First-principles data

[ωB97M-V//ωB97X-D3(BJ)] electron-impact cracking of ZnFBr gas to ZnF⁺ + Br + 2e⁻ (remark: not checked against measurements): 0 K thermochemical limit for the reaction = 13.17 eV
[PBE0-D3(BJ)//ωB97X-D3(BJ)] electron-attachment-induced cleavage of vapor-phase NiPr2 into neutral (CH3)2CHNC(CH3)2 and the atomic hydrogen anion, parent molecule: diisopropylaminyl radical (remark: not checked against measurements): 0 K thermochemical limit for the reaction = 0.68 eV
[CCSD(T)//ωB97X-D3(BJ)] gas-phase DEA channel Pt(OH) + e⁻ → Pt⁻ + OH (remark: not checked against measurements): 0 K thermochemical limit for the reaction = 0.95 eV
[r²SCAN-D4//ωB97X-D3(BJ)] gas-phase dissociative electron attachment e⁻ + SiH3(nBu) → SiH3 + nBu⁻ (remark: not checked against measurements): 0 K thermochemical limit for the reaction = 3.46 eV
[PBE0-D3(BJ)//ωB97X-D3(BJ)] gas-phase dissociative electron attachment e⁻ + YMe2(OH) → YMe(OH)⁻ + CH3 (remark: not checked against measurements): 0 K thermochemical limit for the reaction = 1.90 eV
[ωB97M-V//ωB97X-D3(BJ)] gas-phase dissociative electron attachment e⁻ + Et2O → CH3CH2OCH2 + CH3⁻, parent molecule: diethyl ether (remark: not checked against measurements): 0 K thermochemical limit for the reaction = 3.62 eV
[PBE0-D3(BJ)//ωB97X-D3(BJ)] the gas-phase dissociative electron attachment e⁻ + LaCl3(AsH3) → LaCl2(AsH3) + Cl⁻ (remark: not checked against measurements): 0 K thermochemical limit for the reaction = 1.89 eV
[PBE0-D3(BJ)//ωB97X-D3(BJ)] the gas-phase dissociative ionization e⁻ + ZnCl(acac) → ZnCl + acac⁺ (rearranged) + 2 e⁻, acac: acetylacetonato (remark: not checked against measurements): 0 K thermochemical limit for the reaction = 12.40 eV
[ωB97M-V//ωB97X-D3(BJ)] gas-phase ion-pair dissociation e⁻ + ZrClBr → ZrCl⁺ + Br⁻ + e⁻ (remark: not checked against measurements): 0 K thermochemical limit for the reaction = 7.91 eV
[r²SCAN-D4//ωB97X-D3(BJ)] the gas-phase dissociative electron attachment e⁻ + Cu(NMe2)2 → Cu(NMe2)⁻ + NMe2 (remark: not checked against measurements): 0 K thermochemical limit for the reaction = 2.03 eV
[ωB97M-V//ωB97X-D3(BJ)] the gas-phase dissociative ionization e⁻ + ZrCl(OH)2 → ZrCl(OH) + OH⁺ + 2 e⁻ (remark: not checked against measurements; a ground state's spin is unsure): 0 K thermochemical limit for the reaction = 18.69 eV
[PBE0-D3(BJ)//ωB97X-D3(BJ)] gas-phase reaction e + MoCl2(CO) → CO⁺ + MoCl2 + 2e (remark: not checked against measurements; a ground state's spin is unsure): 0 K thermochemical limit for the reaction = 15.19 eV
[B2GP-PLYP-D3(BJ)//ωB97X-D3(BJ)] the gas-phase dissociative ionization e⁻ + TeH(vinyl) → Te(vinyl) + H⁺ + 2 e⁻ (remark: not checked against measurements): 0 K thermochemical limit for the reaction = 16.16 eV
[B2GP-PLYP-D3(BJ)//ωB97X-D3(BJ)] gas-phase ion-pair formation e⁻ + GeH3(OMe) → GeH3⁻ + OCH3⁺ (rearranged) + e⁻ (remark: not checked against measurements): 0 K thermochemical limit for the reaction = 9.40 eV
[B2GP-PLYP-D3(BJ)//ωB97X-D3(BJ)] gas-phase ion-pair formation e⁻ + PhEt → C8H9⁺ (SMILES C[CH]c1ccccc1) + H⁻ + e⁻, parent molecule: ethylbenzene (remark: not checked against measurements): 0 K thermochemical limit for the reaction = 9.82 eV
[r²SCAN-D4//ωB97X-D3(BJ)] the gas-phase ion-pair formation e⁻ + ZnMe(OSiH3) → Zn(OSiH3)⁻ + CH3⁺ + e⁻ (remark: not checked against measurements): 0 K thermochemical limit for the reaction = 11.18 eV